Calculated properties

Within transition-state theory with Eckart tunneling on r2SCAN-D4//ωB97X-D3(BJ), the gas-phase abstraction pathway from ZrF$_{4}$ + SiCl$_{3}$ to ZrF$_{3}$ + SiCl$_{3}$F (remark: not checked against measurements) is found to have a log10 of the rate constant in cm³ molecule⁻¹ s⁻¹ (100 °C, high-pressure limit) of -17.8, a log10 of the rate constant in cm³ molecule⁻¹ s⁻¹ (200 °C, high-pressure limit) of -17.1, a log10 of the rate constant in cm³ molecule⁻¹ s⁻¹ (300 °C, high-pressure limit) of -16.6 and a log10 of the rate constant in cm³ molecule⁻¹ s⁻¹ (400 °C, high-pressure limit) of -16.3.

the Mo/o-Hf$_{0.5}$Zr$_{0.5}$O$_{2}$/Mo stack in short circuit ((001)-oriented Pca2_1 film, (110)-oriented metal) (8 cation planes thick, ordered alloy, bcc Mo strained to fit the film, single domain, polarization counted from cubic fluorite, with Ge in place of all the outermost cations at its top interface, polarized away from the top interface) was studied in RPBE on r2SCAN+rVV10 geometries (remark: the same calculation in HSE06 missed its lab check; an interface reacted; the film became distorted at an interface), where its electron barrier (interface that the polarization points away from) equals 2.45 eV, its electron barrier (interface that the polarization points toward) equals 1.30 eV, its hole barrier (interface that the polarization points away from) equals 1.73 eV and its hole barrier (interface that the polarization points toward) equals 2.88 eV.

Within HSE, Ca on Y's site next to Zr on Y's site in cubic Y2O3 (Ia-3) (charge -1, spin 1/2, on the Y site with 6 O at a mean 2.28 Å and the Y site with 6 O at a mean 2.28 Å, about C1 symmetry, nucleus: O with 1 Zr at 2.15 Å and 3 Y at 2.24 to 2.34 Å, 2.15 Å from the atom with the most spin) is found to have a principal ¹⁷O hyperfine value (smallest in size) of -8.15 MHz, a principal ¹⁷O hyperfine value (middle in size) of -8.26 MHz, a principal ¹⁷O hyperfine value (largest in size) of -23.5 MHz and a core-polarization part of the isotropic ¹⁷O hyperfine coupling of 3.26 MHz.

A Ga atom (bonded to 4 O; 3.49 Å from the defect) at an O vacancy (charge 0; the missing O was bonded to 3 In and 1 Zn; nearest metals In at 1.8 Å, Zn at 2.1 Å, In at 2.3 Å, In at 2.3 Å and Ga at 3.3 Å) in a-In–Ga–Zn–O with cation ratio In:Ga:Zn = 2:1:1 was studied in HSE06 on r2SCAN geometries (remark: such values missed their lab check; a learned potential made the glass), where its quadrupole coupling C_Q of ⁷¹Ga equals 18.4 MHz.

An O atom (of a hydroxyl; neighbours Ga at 1.92 Å (which has 4 O), Zn at 2.04 Å (4 O), Zn at 2.43 Å (5 O); H at 0.992 Å; 0.99 Å from the defect) at interstitial H (charge -1; as a hydroxyl; nearest metals Zn at 2.3 Å, Ga at 2.4 Å, Ga at 2.5 Å, Ga at 2.7 Å and Ga at 2.8 Å) in amorphous GaZnO_x (Ga/Zn = 2/1) was studied in r2SCAN ΔSCF (remark: a learned potential made the glass; metals trap two of the electrons; includes a lasting rearrangement of the glass; without the cell's charged background, about 0.2 eV higher per unit of positive charge), where its core-level O 1s binding-energy shift (relative to its element's mean in the defect-free film) equals 1.15 eV.

the dissociation of adsorbed SiI$_{2}$N(CH$_{3}$)$_{2}$ into adsorbed N(CH$_{3}$)$_{2}$ and SiI$_{2}$ on Si-terminated ZrSi$_{2}$(021) (lattice parameters c < a < b) was studied in harmonic transition-state theory on r2SCAN+rVV10//rev-vdW-DF2 (remark: the same calculation in rev-vdW-DF2 missed its lab check on barriers; the barrier may be too low, as DFT didn't follow the whole path), where its log10 of the forward rate constant in s⁻¹ (200 °C) equals 8.9, its log10 of the forward rate constant in s⁻¹ (300 °C) equals 9.6, its log10 of the forward rate constant in s⁻¹ (400 °C) equals 10.1 and its log10 of the backward rate constant in s⁻¹ (300 °C, per site at unit coverages) equals 3.8.

Within binary-encounter-Bethe (BEB) theory on G0W0 levels//ωB97X-D3(BJ), gaseous AlH3(NCMe) (name: (acetonitrile)trihydridoaluminium) (remark: not checked against measurements) is found to have an electron energy at the peak of the ionization cross section of 66 eV.

The reaction O-H* + SiMe3(NHSiMe3) → O-SiMe3* + SiMe3(NH2) (first ligand exchange) on hydroxylated monoclinic HfO2(-111), with 2.3 terminal OH and 2.3 bridging OH per nm² (1.31 nm² cell) was studied in HSE06-D3(BJ)//r2SCAN+rVV10 (remark: r2SCAN+rVV10 missed its lab check on barriers; a higher saddle may lie on the way; other bonds change too; the barrier may be largely the molecule's release from another site), where its transition-state energy (relative to the separated reactants) equals -0.63 eV, its reverse barrier (from the adsorbed products) equals 1.78 eV and its overall barrier (largest rise from any state to a later one, desorption included) equals 1.41 eV.

Cl/Ta(110) (Cl at its most stable site, 1.6 atoms/nm²) was studied in RPBE on rescaled rev-vdW-DF2 geometries (remark: the same calculation in rev-vdW-DF2 missed its lab check on pure metals), where its adsorption energy (Cl taken from gaseous HCl minus ½ H2, negative if exothermic) equals -2.03 eV.

a shorted capacitor of wurtzite Al0.67Sc0.33N (0001) between Pt(111) electrodes (8 cation planes thick, ordered alloy with zigzag chains of the rarer cation, fcc Pt strained to fit the film, abrupt single-domain model, with Hf in place of all the outermost cations at its top interface, at the bottom electrode) was studied in spin-polarized r2SCAN+rVV10 on geometries relaxed without spin (remark: the same calculation in r2SCAN+rVV10 missed its lab check; includes any change in the interface's bonding), where its change in the electron barrier on polarization switching (pointing away from the electrode minus toward it) equals -0.33 eV.

Within DD-r2SCAN, Sn on Ga's site next to interstitial H in wurtzite GaN (P63mc) (in its lowest form at each charge) (remark: the pair may not be bound; not checked against measurements) is found to have a lowest principal value of the elastic dipole (positive if it expands the crystal) (charge +2, Fermi level at the valence band top) of 10.7 eV, a middle principal value of the elastic dipole (positive if it expands the crystal) (charge +2, Fermi level at the valence band top) of 14.2 eV and a highest principal value of the elastic dipole (positive if it expands the crystal) (charge +2, Fermi level at the valence band top) of 18.4 eV.

[Pb(CH$_{2}$N$_{5}$)$_{2}$(H$_{2}$O)$_{3}$](aq) (roughly square pyramidal, singlet, ligand bound by 2 ring N; ligand, in any protonation state: 5-aminotetrazolate) was studied in B3LYP-D4/C-PCM with 12 explicit outer waters, where its mean bond length from Pb to the ligand's ring N equals 2.518 Å, its mean bond length from Pb to water equals 2.717 Å, its number of hydrogen bonds donated to the outer waters equals 3 and its number of hydrogen bonds accepted from the outer waters equals 7.

Within rev-vdW-DF2, subsurface interstitial C under the Si/Ti-terminated C54-TiSi2(131) surface (axes a < b < c, 1.4 C atoms/nm², most stable site 2.15 to 4.3 Å deep) is found to have a height of C above the clean surface's top atoms of -3.20 Å, a distance from C to the nearest Si of 1.92 Å and a Bader charge of C of -2.44 e.

a single Mn atom adsorbed on Cu(111) at a biaxial strain of −1.5% was studied in RPBE (remark: the same calculation in r2SCAN+rVV10 missed its lab check on metal adatoms), where its adsorption energy from the free atom (negative if bound) equals -1.970 eV.

the aqueous equilibrium [Hf(OH)2(H2O)6]²⁺ + C2H6O2 ⇌ [Hf(C2H5O2)(OH)(H2O)6]²⁺ + H2O (ligand, in any protonation state: ethylene glycol) was studied in DLPNO-CCSD(T)/CBS//B3LYP-D4 plus ωB97M-V/SMD solvation with no outer waters (remark: not checked against measurements, and ωB97M-V/SMD's mean absolute error on binding constants is 9.3 log units), where its log10 of the equilibrium constant at 25 °C equals 0.4.

Within PBEsol on HSE06 geometries, the Co$_\text{i}$ defect in corundum (aluminum oxide) (charge 0, spin 1/2, about C1 symmetry, nucleus: Co with 4 O at 1.91 to 2.24 Å and 1 Al at 2.07 Å, part of the defect and with the most spin) (remark: not checked against measurements; this charge is never the stable one) is found to have a quadrupole coupling eQVzz/h of ⁵⁹Co of -128 MHz.